First-principles data

* freestanding rutile-type TiO2 (P42/mnm) nanosheet with (110) faces and a thickness of 4 cation layers, 2×1 cell, with 2 × (O replaced by 2 F) on each face per 38 Å² cell: r2SCAN+rVV10 (remark: not checked against measurements) surface stress fxx (x along the 5.90 Å cell edge, tensile > 0) 0.04 N/m, diagonal component of the surface stress tensor perpendicular to the 5.90 Å lattice vector (tension taken as positive) 2.19 N/m, shear surface stress along the 5.90 Å cell edge (absolute value) 0.00 N/m